Calculated properties

monoclinic ZrO₂ (P2₁/c), zirconium-site nickel, total magnetization (μB): 2 for q = -2, 1 for q = -3 by HISS (remark: the carrier changes its orbital on the way; one vibration describes it poorly; such barriers missed their lab check, and real ones can be far lower) → classical capture barrier from the configuration-coordinate curves (electron capture at charge -2) 0.37 eV
V_O–H complex near the a-HfO₂/1L-WS₂ interface, d_int = 1.1 Å (in a-HfO₂, from interface #1) by HSE06+D3(BJ) (remark: one site in one model; a metastable level; the passivant doesn't stay bonded at the defect; this method missed its lab check) → transition level above valence band of monolayer WS2 (+2/+1) 0.05 eV